DFT results

r2SCAN molecular dynamics predicts that one impact of a neutral 75 eV Ar atom on bare Si(100), with buckled dimers (p(2×2)) (incident along the normal, aimed at a point 0.1 Å from the highest Si atom, on a line that passes 0.10 Å from Si at the top and 1.82 Å from Si 1.4 Å below the top, slab at 0 K, at the moment of the greatest force on the projectile) (remark: one trajectory, not a mean) has a force on the bombarding species of 123.4 eV/Å, a d(projectile–nearest Si) of 1.25 Å, a depth of the incident particle beneath the highest host atom (negative when above) of -0.96 Å and a projectile's kinetic energy of 21.25 eV. r2SCAN molecular dynamics gives one impact of a neutral 14 eV Ar atom on graphite(0001) surface (θi = 60° from the normal, impact parameters b1 = 1.79 Å and b2 = 1.37 Å (both top-layer C), Ts = 0 K, at F_max on the projectile) (remark: one trajectory, not a mean) a force on the bombarding species of 7.8 eV/Å, a d(projectile–nearest C) of 2.18 Å, a depth of the incident particle beneath the highest host atom (negative when above) of -1.97 Å and a projectile's kinetic energy of 10.60 eV. r2SCAN molecular dynamics gives one impact of a neutral 8 eV He atom on adsorbate-free W(100) (incident along the normal, on a line that passes 0.81 Å from W at the top and 1.67 Å from W 1.5 Å below the top, slab at 0 K, at the moment of the greatest force on the projectile) (remark: one trajectory, not a mean) a force on the bombarding species of 24.2 eV/Å, a d(projectile–nearest W) of 1.32 Å, a depth of the incident particle beneath the highest host atom (negative when above) of -0.94 Å and a projectile's kinetic energy of 2.22 eV. r2SCAN molecular dynamics gives one impact of a neutral 4 eV Xe atom on bare Pt(111) (incident at 45° from the normal, on a line that passes 0.44 Å from Pt at the top and 1.89 Å from Pt at the top, slab at 0 K, at the moment of the greatest force on the projectile) (remark: one trajectory, not a mean) a force on the bombarding species of 4.3 eV/Å, a d(projectile–nearest Pt) of 2.41 Å, a depth of the incident particle beneath the highest host atom (negative when above) of -2.02 Å and a projectile's kinetic energy of 2.03 eV.